Formula  System  Functional  Remark  ⁶⁷Zn quadrupolar coupling constant C_Q [MHz]
low-density amorphous InGaZnO₄ (5.53 g/cm³)  Zn atom (bonded to 5 O at 1.96 to 2.15 Å), pristine, quenched model 7  r2SCAN with semicore states  such values missed their lab check; a learned potential made the glass  15.9